formula & system & method & remark & result \\
\hline
thermal ALD of Ir on Ir(111) from Ir(CH2CHCH2)3, then H2O2 & doses: 10 Pa for 2 s then 100 Pa for 10 s, with 5 s purges & a mean-field microkinetic model on optB88-vdW//rev-vdW-DF2 (worse than guessing on published processes) & this model missed its lab check; the precursor already loosens a ligand as it lands; the model has no sink for the precursor's carbon, so any that stays limits growth; self-limited growth & net Ir deposition per ALD cycle at 200 °C 1.7 atoms/nm²; net Ir deposition per ALD cycle at 300 °C 1.9 atoms/nm² \\
IrSi growth on Si-terminated IrSi(011) (unit cell with b < a < c) by thermal ALD with IrH(PF$_{3}$)$_{4}$ dosed first and SiH$_{3}$N(CH$_{3}$)$_{2}$ second & doses: 10 Pa for 2 s then 100 Pa for 10 s, with 5 s purges & a mean-field microkinetic model on rev-vdW-DF2 (worse than guessing on published processes) & this model missed its lab check; growth from the precursor alone may be false; no growth of IrSi, with solid SiP favoured; that may be false, as this functional puts deposition too far uphill; not yet steady & net Ir deposition per ALD cycle at 400 °C 0.013 atoms/nm²; net Si deposition per ALD cycle at 400 °C 0.021 atoms/nm² \\